With PBEsol, we obtain for the point defect Ga$_{\mathrm{Pb}}$ (site 1 of 3) in monoclinic Pb$_5$SSe$_4$ in C2/m (1 in 15) a calculated width of the largest electronic gap close to E$_F$ of 0.255 eV and a calculated E$_{LUMO}$ − E$_{HOMO}$ of 0.000 eV. With r2SCAN, we obtain for tetragonal Zr$_2$Ni in I4/mcm a mean density of states in a window of roughly ±0.2 eV centred on E$_F$ of 0.936 states/eV per atom. With MACE-MPA-0+D3(BJ) (machine-learned potential), we obtain for the point defect Pb$_{\mathrm{Ga}}$ (site 2 of 2) in monoclinic In$_3$Ga$_2$AlP$_6$ in Cm (1 in 6) a substitutional energy of 1.6 eV. Calculations on a (10$\bar{1}$0)-oriented surface of trigonal In$_2$BiTe$_3$ in P$\bar{3}$m1 (11.5 Å film) with PBE yield an electron work function of 3.9 eV. With PBEsol, we obtain for the point defect In$_{\mathrm{Sn}}$ in normal spinel Mg$_2$SnO$_4$ (1 in 4) a lattice parameter a of 8.606 Å, an average distance from the dopant site to its 4 nearest neighbors of 2.050 Å and a relative change in mean atomic volume of 0.898 %. Calculations on a neutral Ge vacancy in GeSiN2O in Cm (30-atom cell) with PBEsol (remark: doubtful) yield a largest atomic spin magnetic moment of 0.671 μB. With r2SCAN, we obtain for the point defect V$_{\mathrm{N}}$ (q = 0) (site 6 of 6) in monoclinic GaAlB$_4$N$_6$ in Cm (36-atom cell, from the pure elements) a defect formation enthalpy ΔH$_f$ of 5.3 eV. With PBEsol, we obtain for a sheet of WMo$_2$S$_6$ an ionization potential of 5.9 eV.